Simulation summary

* tetragonal Ga₂PdYZn (I-4m2): DFT (r2SCAN) yttrium 4d occupation number per atom 2.0, Y 4d-band center vs. EF (occupied states) -2.18 eV, palladium 4d occupation number per atom 9.3, Pd 4d-band center vs. EF (occupied states) -3.32 eV, zinc 3d occupation number per atom 9.9, Zn 3d-band center vs. EF (occupied states) -7.50 eV
* Ba6MgAg2 (Immm): DFT (r2SCAN) barium 5p occupation number per atom 6.0, Ba 5p-band center vs. EF (occupied states) -14.60 eV, silver 4d occupation number per atom 9.9, Ag 4d-band center vs. EF (occupied states) -4.94 eV
* triclinic C₁₄H₆Ag₂N₂NiO₁₀ (P-1): r2SCAN+rVV10 oxygen 2p occupation number per atom 4.7, oxygen 2p band centre (filled states only, valence band top at zero) -4.25 eV, nitrogen 2p occupation number per atom 2.3, nitrogen 2p band centre (filled states only, valence band top at zero) -7.34 eV, hydrogen 1s occupation number per atom 0.6, hydrogen 1s band centre (filled states only, valence band top at zero) -6.43 eV
* CaPd3PtB (P6/mmm): DFT (r2SCAN) palladium 4d occupation number per atom 9.2, Pd 4d-band center vs. EF (occupied states) -3.43 eV, platinum 5d occupation number per atom 9.3, Pt 5d-band center vs. EF (occupied states) -2.16 eV, boron 2p occupation number per atom 2.4, B 2p-band center vs. EF (occupied states) -4.64 eV
* cubic GaSe₃Y₄ (Pm-3m): DFT (r2SCAN) yttrium 4d occupation number per atom 2.1, gallium 4s occupation number per atom 1.2, Ga 4s-band center vs. EF (occupied states) -6.16 eV, gallium 4p occupation number per atom 2.5, Ga 4p-band center vs. EF (occupied states) -1.30 eV, selenium 4p occupation number per atom 4.6
* trigonal BiIrO₆Y (P-31c): DFT (r2SCAN) yttrium 4d occupation number per atom 1.1, yttrium 4d band centre (filled states only, valence band top at zero) -3.75 eV, bismuth 6s occupation number per atom 1.8, bismuth 6s band centre (filled states only, valence band top at zero) -8.77 eV, bismuth 6p occupation number per atom 1.2, bismuth 6p band centre (filled states only, valence band top at zero) -4.53 eV
* monoclinic C₁₃H₅F₅O₂ (P2₁): r2SCAN+rVV10 carbon 2p occupation number per atom 2.5, carbon 2p band centre (filled states only, valence band top at zero) -5.74 eV, hydrogen 1s occupation number per atom 0.7, hydrogen 1s band centre (filled states only, valence band top at zero) -6.48 eV, oxygen 2p occupation number per atom 4.4, oxygen 2p band centre (filled states only, valence band top at zero) -4.62 eV
* orthorhombic La₄OP₂Sb (Cmcm): r2SCAN+rVV10 antimony 5p occupation number per atom 3.9, Sb 5p-band center vs. EF (occupied states) -2.11 eV, phosphorus 3p occupation number per atom 3.8, P 3p-band center vs. EF (occupied states) -2.52 eV, oxygen 2p occupation number per atom 4.7, O 2p-band center vs. EF (occupied states) -4.75 eV
* tetragonal Br₁₀Cs₄Sn₃ (I4/mmm): r2SCAN+rVV10 cesium 5p occupation number per atom 6.0, cesium 5p band centre (filled states only, valence band top at zero) -9.29 eV, tin 5s occupation number per atom 1.9, tin 5s band centre (filled states only, valence band top at zero) -6.28 eV, tin 5p occupation number per atom 1.6, bromine 4p occupation number per atom 5.5
* Mg4GeSi (P4/mmm): DFT (r2SCAN) germanium 4s occupation number per atom 1.7, germanium 4s band centre (filled states only, valence band top at zero) -8.59 eV, germanium 4p occupation number per atom 4.7, germanium 4p band centre (filled states only, valence band top at zero) -2.27 eV, silicon 3p occupation number per atom 4.6, silicon 3p band centre (filled states only, valence band top at zero) -2.29 eV
* Cr3CoAs4 (P2/m): DFT (r2SCAN) arsenic 4p occupation number per atom 3.7, As 4p-band center vs. EF (occupied states) -3.56 eV
* monoclinic F₆K₂NaPb (P2₁/c): DFT (r2SCAN) potassium 3p occupation number per atom 6.0, potassium 3p band centre (filled states only, valence band top at zero) -12.15 eV, lead 6s occupation number per atom 1.4, lead 6s band centre (filled states only, valence band top at zero) -6.06 eV, lead 6p occupation number per atom 0.7, lead 6p band centre (filled states only, valence band top at zero) -4.71 eV
* monoclinic CrO₆V₂ (C2/m): r2SCAN+U chromium 3d occupation number per atom 4.0, Cr 3d-band center vs. EF (occupied states) -3.48 eV, vanadium 3d occupation number per atom 2.9, V 3d-band center vs. EF (occupied states) -5.12 eV, oxygen 2p occupation number per atom 4.8, O 2p-band center vs. EF (occupied states) -4.72 eV
* orthorhombic IrLaSn₂ (Cmcm): DFT (r2SCAN) lanthanum 5d occupation number per atom 2.2, La 5d-band center vs. EF (occupied states) -2.70 eV, lanthanum 4f occupation number per atom 0.2, La 4f-band center vs. EF (occupied states) -1.90 eV, iridium 5d occupation number per atom 8.1, Ir 5d-band center vs. EF (occupied states) -2.76 eV
* orthorhombic GaPt₂TiZn₂ (Pmc2₁): DFT (r2SCAN) gallium 4s occupation number per atom 1.3, Ga 4s-band center vs. EF (occupied states) -7.44 eV, gallium 4p occupation number per atom 2.8, Ga 4p-band center vs. EF (occupied states) -4.14 eV
* PdAu2Bi4 (R-3m): r2SCAN+rVV10 bismuth 6p occupation number per atom 3.2, Bi 6p-band center vs. EF (occupied states) -3.25 eV
* orthorhombic Ni₄Sc₂Si₄Zr (Immm): DFT (r2SCAN) silicon 3p occupation number per atom 3.2, Si 3p-band center vs. EF (occupied states) -3.44 eV
* monoclinic CaGdLiS₃ (C2/m): DFT (r2SCAN) gadolinium 5d occupation number per atom 1.9, gadolinium 4f occupation number per atom 7.1, gadolinium 4f band centre (filled states only, valence band top at zero) -4.01 eV, sulfur 3p occupation number per atom 5.0, sulfur 3p band centre (filled states only, valence band top at zero) -1.75 eV
* monoclinic Ag₃Cl₂F₆Tl (C2/m): DFT (r2SCAN) chlorine 3p occupation number per atom 5.4, chlorine 3p band centre (filled states only, valence band top at zero) -3.08 eV, fluorine 2p occupation number per atom 5.6, fluorine 2p band centre (filled states only, valence band top at zero) -3.34 eV
* triclinic C₃₂H₂₄N₆O₂ (P-1): r2SCAN+rVV10 nitrogen 2p occupation number per atom 3.6, nitrogen 2p band centre (filled states only, valence band top at zero) -3.09 eV
* AlSnS2 (C2/c): r2SCAN+rVV10 aluminum 3p occupation number per atom 1.6, tin 5s occupation number per atom 1.7, tin 5s band centre (filled states only, valence band top at zero) -6.55 eV, tin 5p occupation number per atom 2.0, tin 5p band centre (filled states only, valence band top at zero) -3.26 eV, sulfur 3p occupation number per atom 4.7
* Zr4Cr4MnFe3 (Amm2): DFT (r2SCAN) iron 3d occupation number per atom 6.7, Fe 3d-band center vs. EF (occupied states) -2.65 eV
* Sr2ScIr4Sn3 (P-4m2): DFT (r2SCAN) tin 5p occupation number per atom 2.9, Sn 5p-band center vs. EF (occupied states) -3.42 eV
* rhombohedral Cl₁₈Ta₆Y (R-3): r2SCAN+rVV10 yttrium 4d occupation number per atom 1.6, tantalum 5d occupation number per atom 3.5, tantalum 5d band centre (filled states only, valence band top at zero) -3.43 eV, chlorine 3p occupation number per atom 5.3, chlorine 3p band centre (filled states only, valence band top at zero) -4.68 eV
* cubic GaIrMnRh (F-43m): DFT (r2SCAN) gallium 4s occupation number per atom 1.2, Ga 4s-band center vs. EF (occupied states) -7.69 eV, gallium 4p occupation number per atom 2.4, Ga 4p-band center vs. EF (occupied states) -4.33 eV
* hexagonal Ga₆LaSc₂ (P6/mmm): DFT (r2SCAN) gallium 4s occupation number per atom 1.0, Ga 4s-band center vs. EF (occupied states) -7.16 eV, gallium 4p occupation number per atom 2.4, Ga 4p-band center vs. EF (occupied states) -2.92 eV
* Na2PbNpBr8 (P2/m): r2SCAN+U bromine 4p occupation number per atom 5.4, bromine 4p band centre (filled states only, valence band top at zero) -2.01 eV
* triclinic C₄H₁₂O₁₄P₂Zn (P-1): r2SCAN+rVV10 zinc 3d occupation number per atom 10, zinc 3d band centre (filled states only, valence band top at zero) -3.08 eV, hydrogen 1s occupation number per atom 0.5, hydrogen 1s band centre (filled states only, valence band top at zero) -6.14 eV, carbon 2p occupation number per atom 2.2, carbon 2p band centre (filled states only, valence band top at zero) -5.59 eV
* monoclinic RhScZn₁₁ (C2/m): DFT (r2SCAN) scandium 3d occupation number per atom 2.2, Sc 3d-band center vs. EF (occupied states) -1.61 eV, rhodium 4d occupation number per atom 8.8, Rh 4d-band center vs. EF (occupied states) -2.62 eV, zinc 3d occupation number per atom 10, Zn 3d-band center vs. EF (occupied states) -7.68 eV
* hexagonal RhTa₂V₃ (P6₃/mmc): DFT (r2SCAN) tantalum 5d occupation number per atom 4.0, Ta 5d-band center vs. EF (occupied states) -2.10 eV, vanadium 3d occupation number per atom 4.0, V 3d-band center vs. EF (occupied states) -1.74 eV, rhodium 4d occupation number per atom 8.1, Rh 4d-band center vs. EF (occupied states) -3.73 eV
* tetragonal Au₃InSn₂ (I4/mmm): DFT (r2SCAN) gold 5d occupation number per atom 9.6, Au 5d-band center vs. EF (occupied states) -4.85 eV, indium 5s occupation number per atom 1.5, In 5s-band center vs. EF (occupied states) -5.11 eV, indium 5p occupation number per atom 1.8, In 5p-band center vs. EF (occupied states) -3.76 eV
* rhombohedral BrHHfTe (R3m): r2SCAN+rVV10 hafnium 5d occupation number per atom 3.0, hafnium 5d band centre (filled states only, valence band top at zero) -3.45 eV, hydrogen 1s occupation number per atom 1.1, hydrogen 1s band centre (filled states only, valence band top at zero) -5.27 eV, tellurium 5s occupation number per atom 1.8, tellurium 5s band centre (filled states only, valence band top at zero) -10.52 eV